When HfZr$_3$S$_4$Se$_4$ in P1 is calculated with HSE06+D3(BJ), the calculated widest gap near the Fermi level is 1.203 eV and the calculated gap between filled and empty levels is 1.203 eV. When a N substitutional on O (site 4 of 6) in Ca2LaRuO6 in Pc (1 of 24 replaced) is calculated with HSE12s (remark: not the ground state), the calculated widest gap near the Fermi level is 2.234 eV, the calculated gap between filled and empty levels is 2.234 eV, the net spin moment of the cell is 9 μB and the largest spin moment on one atom is 1.979 μB.